Calculated properties

crystal; symmetry; case; theory; net magnetic moment [μB per atom]
Co2Ru4Ni6Cu3; #12; ε_[010] = -0.75%, uniaxial; N12; 0.12
rutile MnO2; -; +0.75% (001) biaxial strain; r²SCAN; 0.00
Co2AuSn; #123; +2% biaxial strain parallel to (100), zero out-of-plane strain; LDA; 0.29
CoPd5; C2/m; -; LDA; 0.59
MoCrIr6; P4/mmm; -; r²SCAN; 0.28
HoSCl; #59; ε_[001] = +1.5%, uniaxial; HSE06+D3(BJ); 1.33
MgVO2; #12; -; LDA+U; 0.00
FeCoPd2; #47; -; WC; 1.37